Computed values

When BaSrPbV2O8 (R3m) is calculated with GAM, the volume is 16 A^3/atom.
When post-perovskite MgGeO3 (Cmcm) is calculated with SevenNet-0 (machine-learned potential), the heat of formation is -2.0 eV/atom. In the lab, MgGeO3 (phase not stated) shows a formation enthalpy of -1208.3 kJ/mol, or -2.5046 eV/atom (298 K).
We ran SCAN+rVV10 on cadmium incorporated on the gold sublattice (site 1 of 2) in monoclinic Au4InSb (P2/c) (1 out of 16) (remark: doubtful: it includes the strain energy of another functional's geometry) and found that its substitutional energy is -0.1 eV.
We ran r2SCAN meta-GGA on monoclinic As4GaIn4Sb (Cm) and found that its closest atom–atom distance is 2.474 angstrom.